{"formula": "bare W(110)", "case": "reaction Hf(MeCp)2Me(OMe) → C14H19HfO* + H* (by C-H scission; Hf(MeCp)2Me(OMe) = methoxo(methyl)bis(methylcyclopentadienyl)hafnium) at a full inhibitor layer of 3-hexyne (bound by hexyne → C6H9* + ½ H2; 3.4 per nm²), 1.48 nm² cell", "xc": "r²SCAN+rVV10", "C–H distance of the forming or breaking bond in the activated complex [Å]": 2.03, "H–W distance of the forming or breaking bond in the activated complex [Å]": 1.92, "C–W distance of the forming or breaking bond in the activated complex [Å]": 3.35}